DFT results

low-k organosilicate glass (SiCOH) with a 1:3 CH3:Si ratio (Si30C10O55H30 supercell), one NH3 molecule, energetically preferred site in one glass model, centered 2.63 Å from the nearest atom of the unperturbed network, closest approach H–O at 2.51 Å, guest at rest / r2SCAN+rVV10 (remark: the glass is a bond-switching model) / net molecular charge (Bader) 0.01 e / maximum intramolecular bond distance 1.021 Å / maximum host-atom displacement 0.24 Å / strain energy of the glass network 0.02 eV
hydrogenated amorphous silicon carbonitride (SiCN:H) with 21% H (modelled as Si46N32C26H28), one H2 molecule, at one cell's bottleneck, in a ring of 9 Si, 4 C and 5 N atoms, centred 1.55 Å from the nearest atom of the undisturbed glass, closest contact H to H 1.71 Å, at the transition state / r2SCAN+rVV10 (remark: the glass is a bond-switching model; for the intact gas, which may also react with the glass) / net molecular charge (Bader) -0.01 e / molecular bond length 0.738 Å / maximum host-atom displacement 0.60 Å / strain energy of the glass network 0.21 eV
BPSG (Si28B6P4O75 model, Si:B:P = 14:3:2), one H2 molecule, at the limiting constriction of one cell, ringed by 5 Si, 1 B, 1 P and 7 O atoms, centre 2.1 Å from the nearest atom of the unperturbed matrix, nearest contact H–O at 2.38 Å, in the transition state / r2SCAN+rVV10 (remark: the glass is a bond-switching model) / net molecular charge (Bader) 0.01 e / molecular bond length 0.741 Å / maximum host-atom displacement 0.48 Å / strain energy of the glass network 0.14 eV
a-BN (sp²), one NH3 molecule, TS for passage through one cell's bottleneck, a ring of 8 B and 8 N, centre 1.71 Å from the closest atom of the undisturbed matrix, closest approach of H to B 1.95 Å / r2SCAN+rVV10 (remark: the glass is a bond-switching model; for the intact gas, which may also react with the glass; a lower path may be missing) / net molecular charge (Bader) 0.00 e / maximum intramolecular bond distance 1.015 Å / maximum host-atom displacement 0.81 Å / strain energy of the glass network 1.28 eV
phosphosilicate glass (PSG) with P:Si = 1:8 (Si32P4O74 model), one HCl molecule, at the saddle point of the hop through one cell's limiting aperture, a ring window of 8 Si and 8 O atoms, centered 2.17 Å from the closest atom of the undeformed glass, nearest contact H–O 2.29 Å / r2SCAN+rVV10 (remark: the glass is a bond-switching model; for the intact gas, which may also react with the glass) / net molecular charge (Bader) 0.03 e / molecular bond length 1.295 Å / maximum host-atom displacement 0.69 Å / strain energy of the glass network 0.75 eV
non-crystalline HfSiO4, one H2 molecule, bottleneck in one glass cell, saddle-point geometry, ring composition 2 Hf + 4 Si + 6 O, center-to-nearest-atom distance 2.23 Å in the unperturbed host, shortest contact r(H···O) = 2.12 Å / r2SCAN+rVV10 (remark: a learned potential made the glass) / net molecular charge (Bader) -0.01 e / molecular bond length 0.742 Å / maximum host-atom displacement 0.23 Å / strain energy of the glass network 0.11 eV
non-crystalline Al2SiO5, one H2O molecule, energetically preferred site in one glass model, centered 2.35 Å from the nearest atom of the unperturbed network, closest approach H–O at 1.55 Å, guest at rest / r2SCAN+rVV10 (remark: a learned potential made the glass; for the intact gas, which may also react with the glass) / net molecular charge (Bader) -0.06 e / maximum intramolecular bond distance 1.025 Å / maximum host-atom displacement 0.28 Å / strain energy of the glass network 0.69 eV
OSG (SiCOH) with two methyl groups per three Si atoms (modeled as Si27C18O45H54), one triplet O2 molecule, energetically preferred site in one glass model, centered 2.67 Å from the nearest atom of the unperturbed network, closest approach O–H at 2.61 Å, guest at rest / r2SCAN+rVV10 (remark: the glass is a bond-switching model; the search can miss sites where the gas takes an electron or reacts) / net molecular charge (Bader) -0.03 e / molecular spin moment ratio μ_mol/μ_free 0.99 / molecular bond length 1.225 Å / maximum host-atom displacement 0.10 Å / strain energy of the glass network 0.01 eV
non-crystalline SiO2, one NO molecule, energetically preferred site in one glass model, centered 3.19 Å from the nearest atom of the unperturbed network, closest approach N–O at 2.97 Å, guest at rest / r2SCAN+rVV10 (remark: a learned potential made the glass; the search can miss sites where the gas takes an electron or reacts) / net molecular charge (Bader) -0.01 e / molecular spin moment ratio μ_mol/μ_free 0.99 / molecular bond length 1.166 Å / maximum host-atom displacement 0.03 Å / strain energy of the glass network 0.00 eV
H-containing amorphous SiOCN (11 at.% H, simulated as Si40O40N18C10H14), one HCl molecule, energetically preferred site in one glass model, centered 2.7 Å from the nearest atom of the unperturbed network, closest approach H–O at 1.74 Å, guest at rest / r2SCAN+rVV10 (remark: the glass is a bond-switching model; for the intact gas, which may also react with the glass) / net molecular charge (Bader) -0.03 e / molecular bond length 1.317 Å / maximum host-atom displacement 0.99 Å / strain energy of the glass network 0.04 eV
hydrogenated amorphous Si network (H12Si108) in which 10% of the atoms are H, one NO molecule, energetically preferred site in one glass model, centered 2.33 Å from the nearest atom of the unperturbed network, closest approach N–H at 2.24 Å, guest at rest / r2SCAN+rVV10 (remark: a learned potential made the glass; the search can miss sites where the gas takes an electron or reacts; for the intact gas, which may also react with the glass) / net molecular charge (Bader) -0.10 e / molecular spin moment ratio μ_mol/μ_free 0.94 / molecular bond length 1.170 Å / maximum host-atom displacement 0.12 Å / strain energy of the glass network 0.03 eV